PbCaRu2O6 (I-42m, #121) / PBE / electronic DOS in a window of about ±0.4 eV centered on the Fermi energy 0.562 states/eV per atom / spin polarisation near the Fermi level -31.93 % / largest local magnetic moment (spin contribution) 1.187 μ_B
(100) In3NPAs surface (Imm2, #44), film 4.0 angstroms in thickness / revTPSS (remark: doubtful: it includes the strain energy of another functional's geometry) / E_surf 0.47 J m-2